Q: What does harmonic transition-state theory on rev-vdW-DF2 give for the CH3CH2OH* → CH2CH2OH* + H* step on the (0001) facet of Ru precovered with 1.3 hfac per nm² (1.59 nm² cell, hfac: hexafluoroacetylacetonate) (remark: this method missed its lab check on clean surfaces' barriers; any barrier to entering the layer is left out)?
A: The decadic logarithm of the reactive sticking coefficient at 300 °C in the absence of blocking by the layer is 0.0.

Task: estimate the harmonic transition-state theory on r2SCAN+rVV10//rev-vdW-DF2 result for RhCl(CO)2(a) → RhCl(CO)(a) + CO(a) on Rh(211) precovered with 7.5 × 10¹⁴ NH/cm² (1.07 nm² cell) (remark: the same calculation in rev-vdW-DF2 missed its lab check on clean surfaces' barriers; the layer rearranges into a higher form than its reference, and a lower one may exist; the slab's lower magnetic state isn't used; may be too fast, as any rise to the separated fragments isn't counted).
Answer: decadic logarithm of the reactive sticking coefficient at 300 °C in the absence of blocking by the layer 0.0

Q: What does harmonic transition-state theory on r2SCAN+rVV10//rev-vdW-DF2 give for the reaction HI* → H* + I* on Mo(110) precovered with 2.3 (Cp) per nm² (1.75 nm² cell) (remark: the same calculation in rev-vdW-DF2 missed its lab check on clean surfaces' barriers; any barrier to entering the layer is left out; the saddle is mainly another motion than the bond's breaking)?
A: The decadic logarithm of the reactive sticking coefficient at 300 °C in the absence of blocking by the layer is 0.0.

Q: What does harmonic transition-state theory on r2SCAN+rVV10//rev-vdW-DF2 give for the reaction SiH2I2* → SiHI2* + H* on Si-terminated tetragonal MoSi2(112) precovered with 5.6 I per nm² (1.24 nm² cell) (remark: the same calculation in rev-vdW-DF2 missed its lab check on clean surfaces' barriers; the barrier may be far too high, as the path may not begin at the reactant's lowest pose; the surface itself rearranges; the layer rearranges into a higher form than its reference, and a lower one may exist; the search may have missed a lower arrangement of the layer)?
A: The decadic logarithm of the reactive sticking coefficient at 300 °C in the absence of blocking by the layer is -11.7.